Computed values

According to r2SCAN, Ba₂Ag₂Zn₃ (C2/m, No. 12) has a bare intraband plasma frequency ħω_p of 3.48 eV, a lowest principal unscreened plasma frequency of 2.32 eV, a lowest plasmon energy ħω_pl of 8.15 eV, a localized surface plasmon resonance quality factor −ε1/ε2 at 633 nm of 0.69, a total solar absorptance of an opaque surface of 37 % and a visible transmittance T_vis at a film thickness of 10 nm of 40 %.

According to r2SCAN, ScZr₂Rh₅ (Pbam, No. 55) has an interband ε2 averaged over 800–2500 nm of 36.

According to r2SCAN+rVV10, C₄H₈Cl₂O₂Sn (P2₁/c, No. 14) has an elastic stiffness constant C46 of 3.1 GPa.

According to r2SCAN+rVV10 shifted to the HSE06 gap, Cs₂SeBr₂F₄ (I4/mmm, No. 139) has an ordinary refractive index at 589 nm of 1.78 and a c-axis refractive index at 589 nm of 5.17.

At the r2SCAN level, MnPd₂Cu (I4/mmm, No. 139) shows a product of resistivity and electron mean free path along the least favourable axis of 13.4 ×10⁻¹⁶ Ω m².

According to r2SCAN, La₃Mg₄ (I4/mmm, No. 139) has a real relative permittivity (n² − k²) at 633 nm of -14 and an imaginary part of the dielectric function at 633 nm of 21.

At the r2SCAN level, Zr₂FeZn (P4/mmm, No. 123) shows a formation energy of -0.2 eV per atom.

At the r2SCAN+rVV10 level, C₂₂H₃₀N₄O₆ (P-1, No. 2) shows a mean Bader atomic volume of carbon of 9.2 Å³, a mean Bader atomic volume of hydrogen of 5.7 Å³, a mean Bader atomic volume of oxygen of 17.1 Å³ and a mean Bader atomic volume of nitrogen of 11.4 Å³.